amorphous In-Ga-Zn oxide (In:Ga:Zn = 5:1:6), O atom (bonded to 3 In and 1 Zn; 2.71 Å from the defect) at an O vacancy (charge +2; the missing O was bonded to 2 In and 2 Zn; nearest metals In at 2.2 Å, Zn at 2.5 Å, Zn at 2.5 Å, Zn at 2.9 Å and Zn at 3.2 Å); HSE06 on r2SCAN geometries (remark: such values missed their lab check; a learned potential made the glass; includes a lasting rearrangement of the glass); quadrupole coupling C_Q of ¹⁷O: 2.58 MHz
ordered Hf₀.₅Zr₀.₅O₂ in P2₁, point defect Kᵢ, an ordered alloy; HSE06 (remark: this charge state isn't settled); distance from the K atom to its nearest neighbour, O (charge -1): 2.27 Å; distance from the K atom to its nearest neighbour, O (charge -4): 2.23 Å; distance from the K atom to its nearest neighbour, O (charge -5): 2.23 Å
Si dangling bond (three C back-bonds) near the nitrided SiO₂/4H-SiC(0001) and (000-1) interfaces, 0.7 Å into the 4H-SiC from interface 1, the Si face, (0001), of 4H-SiC against nitrided SiO2, total charge 0, reaction: Si-H + NH3 → Si-NH2 + H2; r²SCAN (remark: one path at one site in one model; an end point may not be fully relaxed; not checked against measurements); forward barrier: 0.55 eV; reverse barrier: 0.20 eV; reaction energy (final less initial state): 0.35 eV
TiSi₂ in Cmcm, V_Si–S complex, the lowest of the inequivalent Si sites, S next to 8 Si and 4 Ti; r²SCAN; vibrational energy ħω of S in the fixed host (lowest of three modes): 28 meV; vibrational energy ħω of S in the fixed host (middle of three modes): 29 meV; vibrational energy ħω of S in the fixed host (highest of three modes): 31 meV
MoSi2 in I4/mmm, interstitial Pd; r²SCAN; Bader charge of Pd: -2.40 e; magnetic moment of Pd: 0 μB; relaxation volume: 25.5 Å³; shortest Pd-Si distance: 2.17 Å; shortest Pd-Mo distance: 2.66 Å
beta-Si3N4 in P63/m, Mg on Si's site next to P on Si's site, in its lowest form at each charge; DD-r2SCAN (remark: the supercell may bias an open shell's anisotropy; not checked against measurements); lowest principal value of the elastic dipole (positive if it expands the crystal) (charge +1, Fermi level at the valence band top): 9.3 eV; middle principal value of the elastic dipole (positive if it expands the crystal) (charge +1, Fermi level at the valence band top): 11.1 eV; highest principal value of the elastic dipole (positive if it expands the crystal) (charge +1, Fermi level at the valence band top): 13.1 eV
amorphous gallium zinc oxide with an atomic Ga:Zn ratio of 2:1, O atom (bonded to 2 Ga and 1 Zn; to 2 Ga and 2 Zn without the defect; 2.99 Å from the defect) at an O vacancy holding one H (charge +1; as H on metal; the missing O was bonded to 2 Ga and 2 Zn; nearest metals Ga at 1.7 Å, Ga at 2.2 Å, Zn at 2.5 Å, Zn at 2.5 Å and Zn at 2.9 Å); r²SCAN (remark: such values missed their lab check; a learned potential made the glass); quadrupole coupling C_Q of ¹⁷O: 3.22 MHz; field-gradient asymmetry η: 0.50
gas-phase reaction InMe2(NiPr2) → InHMe2 + iPrN=CMe2; PBE0-D3(BJ) (remark: not checked against measurements); activation entropy at 298 K and 1 bar (one step): -8 J/(mol K)
beta-SiC, point defect Pt_Si, 3C polytype, charge +1, spin 1/2, about C1 symmetry, nucleus: Pt with 4 C at 2.01 to 2.03 Å, part of the defect and with the most spin; HSE06 (remark: transition-metal guests' couplings missed their lab check; much of the isotropic part may be the PAW potential's error; the orbital term is left out, and may be large); isotropic ¹⁹⁵Pt hyperfine coupling a: -575 MHz
wet chemical oxidation of the Si-Si bond in silicon (cluster model SiHF₂-SiH₃) by aqueous ClO⁻, 3 further explicit waters, etchant at 1 mol/L, multistep oxidation; r2SCAN-D4/SMD//B3LYP-D4 (remark: this method missed its lab check); Gibbs energy of the reactant complex relative to the separated reactants (25 °C): 25.0 kJ/mol; Gibbs energy of the first intermediate relative to the separated reactants (adduct, 25 °C): 11.2 kJ/mol; Gibbs energy of the second intermediate relative to the separated reactants (adduct, 25 °C): -24.7 kJ/mol; Gibbs energy of the third transition state relative to the separated reactants (Si-O forms, Si-Si breaks and O-Cl breaks, 25 °C): -28.4 kJ/mol; Gibbs energy of the product complex relative to the separated reactants (25 °C): -501.5 kJ/mol
GaAs, Mg_Ga-Si_Ga, charge 0, Cs symmetry, local vibrational mode: the 3rd highest of 6; r²SCAN; share of the mode's kinetic energy (on the defect's Si): 0.81; share of the mode's kinetic energy (on an As 2.41 Å from the defect's Si, the higher in share of 2 such): 0.07; share of the mode's kinetic energy (on an As 2.41 Å from the defect's Si, the lower in share of 2 such): 0.07; angle of the motion from a ⟨110⟩ direction (for the defect's Si): 1 degrees
the reaction Ni(Me-amd)2(g) + [Al(CH3)2Cl]2(g) → NiAl(s) + Al(Me-amd)Cl2(g) + CH3NC(CH3)NCH2(g) + 1/2 H2(g) + 4 CH3(g), Me-amd: N,N'-dimethylacetamidinate; r2SCAN+rVV10//rev-vdW-DF2 (remark: this method missed its lab check, putting depositions too far uphill); electronic reaction energy: 5.65 eV; reaction free energy with each gas at 1 bar (200 °C): 2.00 eV; reaction free energy with each gas at 1 bar (300 °C): 1.35 eV; reaction free energy with each gas at 1 bar (400 °C): 0.71 eV
amorphous In-Zn oxide (In:Zn = 1:1), Zn atom (bonded to 4 O and 1 H; to 4 O without the defect; 2.09 Å from the defect) at an O vacancy with one H 2.3 Å away (charge -1; as H on metal; the missing O was bonded to 1 In and 3 Zn; the metals nearest to the vacant site are In at 1.5 Å, Zn at 1.7 Å, Zn at 1.9 Å, Zn at 2.4 Å and Zn at 3.4 Å); HSE06 on r2SCAN geometries (remark: such values missed their lab check; a learned potential made the glass; it may ionize in a larger cell; metals trap two of the electrons, and in HSE06 such forms are almost never as stable as charge +1); quadrupole coupling C_Q of ⁶⁷Zn: 17.5 MHz
amorphous phase of Sc₂O₃, reaction Sc-O + HF → Sc-F + H-O of one molecule with one Sc-O bond, at one 2.11 Å bond picked for a low product, with the attacked Sc bonded to 6 O, and the leaving O to 4 Sc at angles of 101°, 104° and 113° to the bond; PBE0-D3(BJ) on r2SCAN+rVV10 geometries (remark: a learned potential made the glass); calculated gap of the cell at Γ (before the molecule comes): 5.94 eV
entrance-channel complex of the gas-phase WH₃F₃ + BH₃ → WH₄F₂ + BH₂F exchange reaction, singlet; r2SCAN-D4//ωB97X-D3(BJ) (remark: not checked against measurements); enthalpy at 298 K relative to the separated reactants: -119.0 kJ/mol
monoclinic HfO₂, S_O-Vac_O, charge -1, spin 1/2, on the O site with 3 Hf at a mean 2.08 Å and the O site with 3 Hf at a mean 2.08 Å, about C1 symmetry, nucleus: Hf with 6 O at 2.03 to 2.30 Å and 1 S at 3.32 Å, 3.87 Å from the atom with the most spin; DD-PBE0 on HSE06 geometries (remark: hardly checked against measurements for such a metal; this charge is never the stable one; the orbital term is left out, and may be large; the isotropic part lacks core polarization); isotropic ¹⁷⁷Hf hyperfine coupling a: -26.6 MHz; axial ¹⁷⁷Hf hyperfine coupling b (A∥ = a + 2b): -1.07 MHz
zincblende BAs, point defect Ni_B, in its lowest form at each charge; HSE06 (remark: not checked against measurements); change in formation energy at a hydrostatic volume change of -1.5% (charge 0): 146 meV; change in formation energy at a hydrostatic volume change of +1.5% (charge 0): -143 meV; change in formation energy at -2% biaxial strain in the (001) plane in the most favourable orientation (charge 0): 281 meV; change in formation energy at +2% biaxial strain in the (001) plane in the most favourable orientation (charge 0): -302 meV; change in formation energy at -1% strain under uniaxial stress along [110] in the most favourable orientation (charge 0): 70 meV; change in formation energy at +1% strain under uniaxial stress along [110] in the most favourable orientation (charge 0): -74 meV
InSb (F-43m) with Zn on 1.56% of the In sites (2.3×10²⁰ cm⁻³), periodic array of neutral dopants, at the undoped r2SCAN+rVV10 lattice, no spin-orbit coupling; r²SCAN (remark: not checked against measurements); dopant scattering potential for holes (rms matrix element times cell volume, between states 0.42 Å⁻¹ apart and 0.18 eV from the band edge): 39 eV Å³
the reaction Mo((CH3)3CN)2(NH3)* → Mo((CH3)3CN)2(NH2)* + H* on Mo/N-terminated β-Mo2N(001); harmonic transition-state theory on RPBE//rev-vdW-DF2 (remark: the program warned about an electronic state); log10 of the forward rate constant in s⁻¹ (200 °C): 0.0; log10 of the forward rate constant in s⁻¹ (300 °C): 2.1; log10 of the forward rate constant in s⁻¹ (400 °C): 3.5; log10 of the backward rate constant in s⁻¹ (300 °C, per site at unit coverages): -1.8
gaseous Hf(OMe)4(py), name: tetramethoxo(pyridine)hafnium; ωB97X-D3(BJ); largest O-Hf-O angle: 120 degrees
gas-phase dissociative ionization e⁻ + InCp3 → InCp2 + Cp⁺ + 2 e⁻; ωB97M-V//ωB97X-D3(BJ) (remark: not checked against measurements); thermochemical threshold energy at 0 K: 10.42 eV
the gas-phase oxidative addition TaHCp2 + GeH4 → TaH2(GeH3)Cp2; PBE0-D3(BJ)//ωB97X-D3(BJ) (remark: the same calculation in ωB97M-V missed its lab check on transition metals' reaction enthalpies; strong spin-orbit coupling is left out); reaction enthalpy at 298 K: -163.0 kJ/mol
MgZn3Se4 in P-43m, Ti on Mg's site, an ordered alloy; HSE06 (remark: this method missed its lab check); highest stable charge: 2 e; lowest stable charge: 0.00 e
gas-phase reaction Rh(Me-amd)3 + H2 → RhH(Me-amd)2 + HMe-amd, Me-amd: N,N'-dimethylacetamidinato; transition-state theory on r2SCAN-D4//PBE0-D3(BJ) (remark: not checked against measurements; oxidative addition wasn't searched); log10 of the rate per molecule in s⁻¹ under 100 Pa of the co-reactant (400 °C): -2.8
ZnO, Ag_Zn-Vac_Zn, net spin 2 μB at charge +1 and 1 μB at charge 0; HSE06 (remark: the spin is unsure; such values missed their lab check); effective phonon energy (charge +1, along the +1/0 configuration coordinate): 20 meV; relaxation energy (charge 0, from the geometry of charge +1): 0.79 eV; Huang Rhys factor (charge 0, from the geometry of charge +1): 27; effective phonon energy (charge 0, along the +1/0 configuration coordinate): 24 meV
hydroxylated α-Al2O3(0001), with 5.1 terminal OH and 5.1 bridging OH per nm², reaction O-H* + SiH(NMe2)3 → O-SiH(NMe2)2* + HNMe2 (first ligand exchange), 1.37 nm² cell; transition-state theory on HSE06-D3(BJ)//r2SCAN+rVV10 (remark: r2SCAN+rVV10 missed its lab check on barriers; a lower path may exist); log10 of the rate constant of crossing the barrier in s⁻¹ (from the adsorbed state, 100 °C): -0.3; log10 of the rate constant of crossing the barrier in s⁻¹ (from the adsorbed state, 200 °C): 2.4; log10 of the rate constant of crossing the barrier in s⁻¹ (from the adsorbed state, 300 °C): 4.1; log10 of the rate constant of crossing the barrier in s⁻¹ (from the adsorbed state, 400 °C): 5.4
CuAu-I ordered In₀.₅Ga₀.₅As in P4̄m2, Vac_As-Hᵢ, In and Ga in alternate (001) planes (the real alloy is mostly random), charge +2, C2v symmetry, local vibrational mode: the 3rd highest of 3, a bend or wag of H across its bonds to In and In; HSE06 at r2SCAN's lattice (remark: the structure may be metastable in r2SCAN); harmonic wavenumber (64-site cell, one k-point): 564 cm-1
amorphous In-Zn oxide (In:Zn = 5:1), In atom (bonded to 6 O; 3.90 Å from the defect) at interstitial H (charge -1; as H on metal; nearest metals In at 1.7 Å, In at 2.5 Å, In at 3.1 Å, In at 3.3 Å and In at 3.4 Å); HSE06 on r2SCAN geometries (remark: such values missed their lab check, which had only other elements; a learned potential made the glass; usually not the lowest form at this charge; includes a lasting rearrangement of the glass); quadrupole coupling C_Q of ¹¹⁵In: -315 MHz
layered hexagonal (held flat) GaN with Be on 4.17% of the cation sites and Ti on 4.17% of the cation sites, stress-free, one quasi-random Ga44Be2Ti2N48 cell; r2SCAN+rVV10; effective coordination number of Ga: 3.5; mean bond length of Ga: 1.933 Å; effective coordination number of Be: 3.0; mean bond length of Be: 1.738 Å; effective coordination number of Ti: 3.8; mean bond length of Ti: 1.940 Å
bond scission in SiH₃N(CH₃)₂* giving N(CH₃)₂* and SiH₃* on the Si-terminated (101̄2) facet of NbSi₂ bearing 13.7 Si adatoms per nm², 1.53 nm² cell; rev-vdW-DF2 (remark: this method missed its lab check on clean surfaces' barriers; the layer has a lower arrangement that the search missed; the surface itself rearranges; it binds differently on the clean surface); energy of the transition state less that on the clean surface, both relative to the gas: 0.99 eV
InGaZnO4 in P2/m, N on O's site next to a vacancy of In, Ga and Zn ordered in rows, charge +1, C1 symmetry, atom: the defect's N, with 2 O as neighbours; r²SCAN (remark: the defect has a further local mode, which wasn't calculated); bond angle O-N-O: 107 degrees
SiO₂ film on Si₃N₄, Si atom (bonded to 1 O at 1.61 Å and 3 N at 1.69 to 1.82 Å; bonded to the added O; 2.3 Å into the amorphous Si3N4 from the interface) at interstitial O (charge -2; 2.6 Å into the amorphous Si3N4 from the interface) in a stack; HSE06 ΔSCF (remark: atoms' shifts narrowly missed their lab check; one small model of the interface; the frozen core made Si's shifts 12% too large in test molecules); core-level Si 2p binding-energy shift (relative to the mean line inside the amorphous Si3N4 without the defect): -0.49 eV